crystal & space group & system & theory & result \\
\hline
TaNb7 & I4/mmm & - & OFR2 & electronic DOS in a window of about ±0.2 eV centered on the Fermi energy 1.483 states/eV per atom \\
Ti₆CoCu & I4/mmm, tetragonal & - & DFT (PBEsol) & electronic DOS in a window of about ±0.2 eV centered on the Fermi energy 0.997 states/eV per atom; G_VRH 57.67 GPa; Hill Young's modulus E_H 151.9 GPa; stiffness matrix element C11 206.5 GPa; stiffness matrix element C12 101.7 GPa; stiffness matrix element C13 116.2 GPa \\
Y2O & P-3m1 & - & hybrid DFT (HSE06) & electronic DOS in a window of about ±0.2 eV centered on the Fermi energy 0.771 states/eV per atom; average Fermi velocity 3.655 10⁵ m/s \\
SnHgS₂ & R-3m, rhombohedral & pressure: 1.5 GPa & WC & electronic DOS in a window of about ±0.2 eV centered on the Fermi energy 0.366 states/eV per atom; average Fermi velocity 5.858 10⁵ m/s \\
Cu₂HgSnSeS₂Te & Cm, monoclinic & - & DFT (r2SCAN) & electronic DOS in a window of about ±0.2 eV centered on the Fermi energy 0.044 states/eV per atom; G_VRH 21.61 GPa; Hill Young's modulus E_H 57.95 GPa; ν_VRH 0.341; v_L (polycrystal) 3.820 km/s; transverse wave speed c_T in a polycrystalline solid 1.877 km/s \\
PdPtB & P2/m & +1.5% biaxial strain in the (001) plane & hybrid DFT (HSE06) & electronic DOS in a window of about ±0.2 eV centered on the Fermi energy 0.216 states/eV per atom; energy relative to the unstrained structure 3.220 meV/atom; average in-plane normal stress (+ tensile, − compressive) 2.579 GPa \\
ScInCS & P2/m & - & DFT-LDA & electronic DOS in a window of about ±0.2 eV centered on the Fermi energy 0.166 states/eV per atom \\
Co₃Ag₂Cu₂ & I4mm, tetragonal & - & v2-sregTM & electronic DOS in a window of about ±0.2 eV centered on the Fermi energy 0.542 states/eV per atom; degree of spin polarisation around E_F -52.49 %; maximum atom-resolved spin moment 1.846 Bohr magnetons \\